r2SCAN+rVV10 predicts that the Zn(0001)/W-terminated tungsten carbide-type WC(0001) interface has a work of separation of 2.95 J/m², a work of adhesion (at most twice the metal's surface energy) of 1.15 J/m², a contact angle of 0 degrees and a spacing of 2.26 Å.

r2SCAN+rVV10 predicts that Pd₃Sn(110)/NiAl(110) has a work of separation of 3.40 J/m², a shortest distance across of 2.45 Å and a contact potential of -0.55 eV.

r2SCAN+rVV10 gives Si(110)/AlP(110) a work of separation of 2.73 J/m², a shortest distance across of 2.29 Å and an interface dipole of 0.40 eV.

r2SCAN+rVV10 predicts that Ni(001) on LiCl(001) (rock salt structure) (remark: this method failed a lab check: a work of adhesion's change between two substrates) has a work of separation of 0.55 J/m², a work of adhesion (at most twice the metal's surface energy) of 0.55 J/m² and a contact angle of 144 degrees.

r2SCAN+rVV10 predicts that cubic HfO₂(110)/tetragonal GeO₂(110) has a work of separation of 1.51 J/m², a shortest distance across of 1.74 Å and an interface dipole of -1.87 eV.

r2SCAN+rVV10 predicts that PrMg(110)/hexagonal GaN(11-20) (remark: this method failed a lab check: work of separation) has a work of separation of 2.21 J/m².

r2SCAN+rVV10 predicts that P-6m2 ZrTe(11-20) on C2221 Y3TaO7(110) (remark: this method failed a lab check: work of separation) has a work of separation of 1.62 J/m².

r2SCAN+rVV10 gives Ag(001) on B-ended MoB2(0001) (rhombohedral MoB2 structure) a work of separation of 2.30 J/m², a work of adhesion (at most twice the metal's surface energy) of 2.30 J/m², a contact angle of 39 degrees and a spacing of 2.19 Å.

r2SCAN+rVV10 gives Fm-3m PaAs(100) on F-43m InP(100) (remark: this method failed a lab check: work of separation) a work of separation of 1.72 J/m².

r2SCAN+rVV10 predicts that P42/mnm GeO2(100) on R-3m Sb2Te3(0001) has a work of separation of 0.26 J/m², a shortest distance across of 3.13 Å and an interface dipole of 0.96 eV.

r2SCAN+rVV10 gives Bi₂Al₄O₉(100)/InP(110) a work of separation of 0.64 J/m², a shortest distance across of 2.10 Å and an interface dipole of -1.21 eV.

r2SCAN+rVV10 predicts that NaYS₂(0001)/CrGeTe₃(0001) has a work of separation of 0.30 J/m², a shortest distance across of 3.26 Å and an interface dipole of -1.15 eV.

r2SCAN+rVV10 gives CdZnTe₂(100) [zincblende (110)]/AlInP₂(112) [zincblende (110)] a work of separation of 0.59 J/m², a shortest distance across of 2.36 Å and an interface dipole of 0.01 eV.

r2SCAN+rVV10 predicts that tetragonal MoO₂(101)/PbZrO₃(011) (remark: this method failed a lab check: work of separation) has a work of separation of 1.30 J/m².

r2SCAN+rVV10 predicts that LaMg(110)/ZrGe₂(021) has a work of separation of 2.50 J/m², a shortest distance across of 2.67 Å and a contact potential of -1.35 eV.

r2SCAN+rVV10 gives RbPrSe₂(10-14)/Ga₂AsP(112) [zincblende (110)] a work of separation of 0.36 J/m², a shortest distance across of 2.54 Å and an interface dipole of -1.01 eV.

r2SCAN+rVV10 predicts that CdGeAs₂(110)/AgAlSe₂(110) has a work of separation of 1.17 J/m², a shortest distance across of 2.41 Å and an interface dipole of -0.21 eV.

r2SCAN+rVV10 gives Fe(110)/TaAs₂(20-1) a work of separation of 3.50 J/m², a shortest distance across of 2.31 Å and a contact potential of -0.17 eV.

r2SCAN+rVV10 gives YF₃(101)/CaF₂(111) a work of separation of 0.82 J/m², a shortest distance across of 2.21 Å and an interface dipole of 0.55 eV.

r2SCAN+rVV10 gives the Ir(001)/B-type pentoxide-type Ta₂O₅(100) interface (remark: this method failed a lab check: a work of adhesion's change between two substrates) a work of separation of 1.68 J/m², a work of adhesion (at most twice the metal's surface energy) of 1.68 J/m² and a contact angle of 122 degrees.

r2SCAN+rVV10 gives P63/mmc LaSeF(10-12) on Pbam Bi2Al4O9(100) a work of separation of 0.84 J/m², a shortest distance across of 2.19 Å and an interface dipole of 0.95 eV.

r2SCAN+rVV10 predicts that TaN(10-10) [P-6m2]/Fe(100) has a work of separation of 2.75 J/m², a shortest distance across of 2.15 Å and a contact potential of 1.75 eV.

r2SCAN+rVV10 predicts that ZnGa₂O₄(100)/Ba₂PbO₄(001) has a work of separation of 1.62 J/m², a shortest distance across of 1.81 Å and an interface dipole of 2.44 eV.

r2SCAN+rVV10 gives MoP(10-11)/Ti₃AlC(100) a work of separation of 4.14 J/m², a shortest distance across of 2.12 Å and a contact potential of -0.18 eV.